{"compound": "reaction SiHCl₃* → SiHCl₂* + Cl* on Si-terminated NiSi₂(111) precovered with 1.7 PF₃ per nm²", "system": "cell cross-section 1.15 nm^2", "method": "rev-vdW-DF2", "remark": "DFT didn't follow the whole path", "length of the breaking Si-Cl bond in the transition state [angstrom]": 2.12, "magnitude of the imaginary frequency at the transition state in the rigid-slab approximation [cm-1]": 121, "net atomic Bader charges summed over the adsorbate in the transition state [e]": -0.33, "E_ZPE(TS) − E_ZPE(IS) [eV]": -0.02}
{"compound": "dissociation of adsorbed SiH₃Cl into adsorbed SiH₃ and Cl on I-covered, Si-terminated tetragonal MoSi₂(112) (5.6 I nm⁻²)", "system": "cell cross-section 1.24 nm^2", "method": "rev-vdW-DF2", "remark": "the barrier may be too high, as the path starts above the reactants' lowest state; the surface itself rearranges; the layer rearranges into a higher form than its reference, and a lower one may exist; the search may have missed a lower arrangement of the layer", "length of the breaking Si-Cl bond in the transition state [angstrom]": 2.42, "magnitude of the imaginary frequency at the transition state in the rigid-slab approximation [cm-1]": 218, "net atomic Bader charges summed over the adsorbate in the transition state [e]": -0.25, "E_ZPE(TS) − E_ZPE(IS) [eV]": -0.02}